Simulation summary

hexagonal NaMg₅ (P6/mmm, no. 191) by BLYP -> DOS within ~0.2 eV of E_F 0.416 states/eV per atom, Voigt–Reuss–Hill shear modulus 15.65 GPa, Young's modulus E in the Hill approximation 38.58 GPa, elastic stiffness coefficient c11 41.29 GPa, elastic stiffness coefficient c12 12.68 GPa, elastic stiffness coefficient c13 13.40 GPa